Calculated properties

According to scalar-relativistic r2SCAN, an isolated neutral Ba–Pb atom pair (lowest of the calculated electronic states) has a highest occupied molecular orbital energy at a separation of 1.5 Å of -3.65 eV, a highest occupied molecular orbital energy at a separation of 1.6 Å of -3.57 eV, a highest occupied molecular orbital energy at a separation of 1.8 Å of -3.40 eV, a highest occupied molecular orbital energy at a separation of 2 Å of -3.23 eV, a highest occupied molecular orbital energy at a separation of 2.2 Å of -3.06 eV and a highest occupied molecular orbital energy at a separation of 2.4 Å of -2.91 eV.
At the scalar-relativistic r2SCAN level, an isolated neutral Fe–In atom pair (lowest of the calculated electronic states) shows a highest occupied molecular orbital energy at a separation of 0.3 Å of -6.18 eV, a highest occupied molecular orbital energy at a separation of 0.35 Å of -2.53 eV, a highest occupied molecular orbital energy at a separation of 0.4 Å of -5.24 eV, a highest occupied molecular orbital energy at a separation of 0.45 Å of -5.77 eV, a highest occupied molecular orbital energy at a separation of 0.5 Å of -5.65 eV and a highest occupied molecular orbital energy at a separation of 0.6 Å of -4.99 eV.
At the scalar-relativistic r2SCAN level, an isolated neutral Ge–Pd atom pair (lowest of the calculated electronic states) shows a highest occupied molecular orbital energy at a separation of 1.3 Å of -4.01 eV, a highest occupied molecular orbital energy at a separation of 1.4 Å of -4.24 eV, a highest occupied molecular orbital energy at a separation of 1.5 Å of -4.35 eV, a highest occupied molecular orbital energy at a separation of 1.6 Å of -4.44 eV, a highest occupied molecular orbital energy at a separation of 1.8 Å of -4.53 eV and a highest occupied molecular orbital energy at a separation of 2 Å of -4.55 eV.
At the scalar-relativistic r2SCAN level, an isolated neutral Sb–Hg atom pair (lowest of the calculated electronic states) shows a highest occupied molecular orbital energy at a separation of 1.5 Å of -5.18 eV, a highest occupied molecular orbital energy at a separation of 1.6 Å of -5.04 eV, a highest occupied molecular orbital energy at a separation of 1.8 Å of -4.83 eV, a highest occupied molecular orbital energy at a separation of 2 Å of -4.67 eV, a highest occupied molecular orbital energy at a separation of 2.2 Å of -4.53 eV and a highest occupied molecular orbital energy at a separation of 2.4 Å of -4.44 eV.
At the scalar-relativistic r2SCAN level, an isolated neutral Si–Pt atom pair (lowest of the calculated electronic states) shows a highest occupied molecular orbital energy at a separation of 0.6 Å of -5.66 eV, a highest occupied molecular orbital energy at a separation of 0.7 Å of -5.48 eV, a highest occupied molecular orbital energy at a separation of 0.8 Å of -5.39 eV, a highest occupied molecular orbital energy at a separation of 0.9 Å of -5.35 eV, a highest occupied molecular orbital energy at a separation of 1 Å of -4.83 eV and a highest occupied molecular orbital energy at a separation of 1.1 Å of -4.34 eV.
At the scalar-relativistic r2SCAN level, an isolated neutral B–Ca atom pair (lowest of the calculated electronic states) shows a highest occupied molecular orbital energy at a separation of 1.4 Å of -3.17 eV, a highest occupied molecular orbital energy at a separation of 1.5 Å of -2.84 eV, a highest occupied molecular orbital energy at a separation of 1.6 Å of -2.57 eV, a highest occupied molecular orbital energy at a separation of 1.8 Å of -3.32 eV, a highest occupied molecular orbital energy at a separation of 2 Å of -3.60 eV and a highest occupied molecular orbital energy at a separation of 2.2 Å of -3.71 eV.
According to scalar-relativistic r2SCAN, an isolated pair of neutral As and In atoms (lowest electronic state found) has a highest occupied molecular orbital energy at a separation of 0.7 Å of -2.58 eV, a highest occupied molecular orbital energy at a separation of 0.8 Å of -3.78 eV, a highest occupied molecular orbital energy at a separation of 0.9 Å of -6.57 eV, a highest occupied molecular orbital energy at a separation of 1 Å of -7.25 eV, a highest occupied molecular orbital energy at a separation of 1.1 Å of -7.19 eV and a highest occupied molecular orbital energy at a separation of 1.2 Å of -6.91 eV.
According to scalar-relativistic r2SCAN, an isolated neutral As–Y atom pair (lowest of the calculated electronic states) has a highest occupied molecular orbital energy at a separation of 0.7 Å of -4.41 eV, a highest occupied molecular orbital energy at a separation of 0.8 Å of -4.01 eV, a highest occupied molecular orbital energy at a separation of 0.9 Å of -3.48 eV, a highest occupied molecular orbital energy at a separation of 1 Å of -2.94 eV, a highest occupied molecular orbital energy at a separation of 1.1 Å of -2.47 eV and a highest occupied molecular orbital energy at a separation of 1.2 Å of -3.38 eV.
At the scalar-relativistic r2SCAN level, an isolated neutral Ar–Cd atom pair (lowest of the calculated electronic states) shows a highest occupied molecular orbital energy at a separation of 2.2 Å of -4.72 eV, a highest occupied molecular orbital energy at a separation of 2.4 Å of -4.99 eV, a highest occupied molecular orbital energy at a separation of 2.6 Å of -5.22 eV, a highest occupied molecular orbital energy at a separation of 2.8 Å of -5.40 eV, a highest occupied molecular orbital energy at a separation of 3 Å of -5.54 eV and a highest occupied molecular orbital energy at a separation of 3.25 Å of -5.66 eV.
At the scalar-relativistic r2SCAN level, an isolated neutral Si–Xe atom pair (lowest of the calculated electronic states) shows a highest occupied molecular orbital energy at a separation of 0.25 Å of -2.66 eV, a highest occupied molecular orbital energy at a separation of 0.3 Å of -2.91 eV, a highest occupied molecular orbital energy at a separation of 0.35 Å of -2.47 eV, a highest occupied molecular orbital energy at a separation of 0.4 Å of -1.92 eV, a highest occupied molecular orbital energy at a separation of 0.45 Å of -2.17 eV and a highest occupied molecular orbital energy at a separation of 0.5 Å of -3.18 eV.
At the scalar-relativistic r2SCAN level, the Rh + Rh system (two neutral atoms in free space) (lowest of the calculated electronic states) shows a highest occupied molecular orbital energy at a separation of 0.8 Å of -4.22 eV, a highest occupied molecular orbital energy at a separation of 0.9 Å of -4.36 eV, a highest occupied molecular orbital energy at a separation of 1 Å of -4.31 eV, a highest occupied molecular orbital energy at a separation of 1.1 Å of -4.37 eV, a highest occupied molecular orbital energy at a separation of 1.2 Å of -4.14 eV and a highest occupied molecular orbital energy at a separation of 1.3 Å of -3.46 eV.
According to scalar-relativistic r2SCAN, an isolated pair of neutral V and Zn atoms (lowest electronic state found) has a highest occupied molecular orbital energy at a separation of 2 Å of -3.79 eV, a highest occupied molecular orbital energy at a separation of 2.2 Å of -3.77 eV and a highest occupied molecular orbital energy at a separation of 2.4 Å of -3.66 eV.
At the scalar-relativistic r2SCAN level, an isolated neutral Cu–Os atom pair (lowest of the calculated electronic states) shows a highest occupied molecular orbital energy at a separation of 1.4 Å of -4.16 eV, a highest occupied molecular orbital energy at a separation of 1.5 Å of -4.25 eV, a highest occupied molecular orbital energy at a separation of 1.6 Å of -4.12 eV, a highest occupied molecular orbital energy at a separation of 1.8 Å of -3.99 eV, a highest occupied molecular orbital energy at a separation of 2 Å of -3.94 eV and a highest occupied molecular orbital energy at a separation of 2.2 Å of -3.95 eV.
According to scalar-relativistic r2SCAN, an isolated neutral Y–Zr atom pair (lowest of the calculated electronic states) has a highest occupied molecular orbital energy at a separation of 1.3 Å of -3.25 eV, a highest occupied molecular orbital energy at a separation of 1.4 Å of -3.02 eV, a highest occupied molecular orbital energy at a separation of 1.5 Å of -2.83 eV, a highest occupied molecular orbital energy at a separation of 1.6 Å of -2.73 eV, a highest occupied molecular orbital energy at a separation of 1.8 Å of -2.62 eV and a highest occupied molecular orbital energy at a separation of 2 Å of -2.60 eV.
At the scalar-relativistic r2SCAN level, an isolated neutral Ru–Lu atom pair (lowest of the calculated electronic states) shows a highest occupied molecular orbital energy at a separation of 0.35 Å of -5.50 eV, a highest occupied molecular orbital energy at a separation of 0.4 Å of -2.72 eV, a highest occupied molecular orbital energy at a separation of 0.45 Å of -3.05 eV, a highest occupied molecular orbital energy at a separation of 0.5 Å of -2.13 eV, a highest occupied molecular orbital energy at a separation of 0.6 Å of -1.87 eV and a highest occupied molecular orbital energy at a separation of 0.7 Å of -2.09 eV.
According to scalar-relativistic r2SCAN, an isolated pair of neutral As and Sr atoms (lowest electronic state found) has a highest occupied molecular orbital energy at a separation of 2.2 Å of -3.66 eV and a highest occupied molecular orbital energy at a separation of 2.4 Å of -3.70 eV.
According to scalar-relativistic r2SCAN, an isolated neutral P–Ca atom pair (lowest of the calculated electronic states) has a highest occupied molecular orbital energy at a separation of 1.6 Å of -3.25 eV, a highest occupied molecular orbital energy at a separation of 1.8 Å of -3.87 eV, a highest occupied molecular orbital energy at a separation of 2 Å of -3.82 eV and a highest occupied molecular orbital energy at a separation of 2.2 Å of -3.89 eV.
At the scalar-relativistic r2SCAN level, an isolated neutral Ta–Bi atom pair (lowest of the calculated electronic states) shows a highest occupied molecular orbital energy at a separation of 0.45 Å of -3.40 eV, a highest occupied molecular orbital energy at a separation of 0.5 Å of -4.46 eV, a highest occupied molecular orbital energy at a separation of 0.6 Å of -4.82 eV, a highest occupied molecular orbital energy at a separation of 0.7 Å of -5.41 eV, a highest occupied molecular orbital energy at a separation of 0.8 Å of -5.34 eV and a highest occupied molecular orbital energy at a separation of 0.9 Å of -5.01 eV.
At the scalar-relativistic r2SCAN level, an isolated neutral Si–Ag atom pair (lowest of the calculated electronic states) shows a highest occupied molecular orbital energy at a separation of 0.5 Å of -6.41 eV, a highest occupied molecular orbital energy at a separation of 0.6 Å of -6.31 eV, a highest occupied molecular orbital energy at a separation of 0.7 Å of -6.64 eV, a highest occupied molecular orbital energy at a separation of 0.8 Å of -5.64 eV, a highest occupied molecular orbital energy at a separation of 0.9 Å of -5.45 eV and a highest occupied molecular orbital energy at a separation of 1 Å of -5.53 eV.
At the scalar-relativistic r2SCAN level, an isolated pair of neutral Ru and Pt atoms (lowest electronic state found) shows a highest occupied molecular orbital energy at a separation of 0.4 Å of -3.82 eV, a highest occupied molecular orbital energy at a separation of 0.45 Å of -4.00 eV, a highest occupied molecular orbital energy at a separation of 0.5 Å of -3.75 eV, a highest occupied molecular orbital energy at a separation of 0.6 Å of -3.85 eV, a highest occupied molecular orbital energy at a separation of 0.7 Å of -4.14 eV and a highest occupied molecular orbital energy at a separation of 0.8 Å of -3.80 eV.
According to scalar-relativistic r2SCAN, an isolated neutral Sr–Xe atom pair (lowest of the calculated electronic states) has a highest occupied molecular orbital energy at a separation of 0.35 Å of -3.97 eV, a highest occupied molecular orbital energy at a separation of 0.4 Å of -3.37 eV, a highest occupied molecular orbital energy at a separation of 0.45 Å of -4.37 eV, a highest occupied molecular orbital energy at a separation of 0.5 Å of -4.67 eV, a highest occupied molecular orbital energy at a separation of 0.6 Å of -3.98 eV and a highest occupied molecular orbital energy at a separation of 0.7 Å of -3.44 eV.
According to scalar-relativistic r2SCAN, an isolated neutral He–Co atom pair (lowest of the calculated electronic states) has a highest occupied molecular orbital energy at a separation of 1.2 Å of -4.29 eV, a highest occupied molecular orbital energy at a separation of 1.3 Å of -4.22 eV, a highest occupied molecular orbital energy at a separation of 1.4 Å of -3.99 eV, a highest occupied molecular orbital energy at a separation of 1.5 Å of -3.86 eV, a highest occupied molecular orbital energy at a separation of 1.6 Å of -3.72 eV and a highest occupied molecular orbital energy at a separation of 1.8 Å of -3.55 eV.
According to scalar-relativistic r2SCAN, an isolated pair of neutral S and Te atoms (lowest electronic state found) has a highest occupied molecular orbital energy at a separation of 0.25 Å of -2.97 eV, a highest occupied molecular orbital energy at a separation of 0.3 Å of -2.65 eV, a highest occupied molecular orbital energy at a separation of 0.35 Å of -2.02 eV, a highest occupied molecular orbital energy at a separation of 0.45 Å of -2.07 eV, a highest occupied molecular orbital energy at a separation of 0.5 Å of -3.14 eV and a highest occupied molecular orbital energy at a separation of 0.6 Å of -3.12 eV.
According to scalar-relativistic r2SCAN, an isolated neutral Cr–Rb atom pair (lowest of the calculated electronic states) has a highest occupied molecular orbital energy at a separation of 0.25 Å of -4.33 eV, a highest occupied molecular orbital energy at a separation of 0.3 Å of -4.84 eV, a highest occupied molecular orbital energy at a separation of 0.35 Å of -3.49 eV, a highest occupied molecular orbital energy at a separation of 0.4 Å of -3.55 eV, a highest occupied molecular orbital energy at a separation of 0.45 Å of -4.28 eV and a highest occupied molecular orbital energy at a separation of 0.5 Å of -3.73 eV.